Calculations on a Zn atom (neighbours O at 1.90, 1.95 and 2.06 Å; H at 1.66 Å; nearest metal Zn at 2.92 Å; 1.66 Å from the defect) at interstitial H (charge -1; as H on metal; nearest metals Zn at 1.7 Å, Ga at 1.7 Å, Zn at 2.7 Å, Zn at 3.0 Å and Zn at 3.1 Å) in amorphous Ga-Zn oxide (Ga:Zn = 1:2) with HSE06 ΔSCF on r2SCAN geometries (remark: not checked against measurements; a learned potential made the glass; usually not the lowest form at this charge; without the cell's charged background, about 0.2 eV higher per unit of positive charge) yield a Zn 2p BE shift vs. mean Zn BE of the defect-free film of -0.10 eV.